Crystal & Symmetry & Case & Method & Remark & Result \\
\hline
W6GeSi & Pmma & (001) surface & r2SCAN meta-GGA & on (001), O next to Si, H to Ge & dissociation barrier of adsorbed H$_2$O (r2SCAN) 0.38 eV; r2SCAN TS energy for H$_2$O dissociation relative to the gas-phase molecule and clean surface 0 eV; adsorption energy ΔE$_{ads}$ of H$_2$O dissociated into neighboring fragments, calculated with r2SCAN -1.22 eV \\
zinc beryllium sulfide (Zn$_{23}$BeS$_{23}$) & P1 & - & DFT-LDA & - & volume 18.5 Å3/atom \\
barium gallium oxide (Ba$_{12}$Ga$_3$O$_4$) & Im$\bar{3}$ & (110)-oriented surface & RPBE & relaxed again to a volume 8% larger than its try's & E$_{ads}$(N) from RPBE -0.86 eV \\
Hf-Re compound HfRe & Fd$\bar{3}$m & (311)-oriented surface & DFT (PBEsol) & - & surface energy per unit area 2.53 J/m^2 \\
copper nickel oxide (CuNi$_3$O$_5$) & Cm & - & r2SCAN meta-GGA & - & K$_0$ 83 GPa \\
nickel hafnium oxide (NiHf$_{15}$O$_{32}$) & P1 & - & r2SCAN meta-GGA & - & volume 11.4 Å3/atom \\
nickel beryllium silicide (Ni$_3$BeSi$_2$) & P2$_1$2$_1$2$_1$ & - & r2SCAN meta-GGA & - & net magnetic moment μ 0.00 Bohr magnetons per atom \\
(0001) C$_5$N$_{18}$Na$_2$Th$_8$ surface & R$\bar{3}$m & - & G₀W₀@r2SCAN, with the vacuum from r2SCAN & - & G0W0 ionization potential of the most stable surface 2.52 eV; EA (G0W0) -0.54 eV \\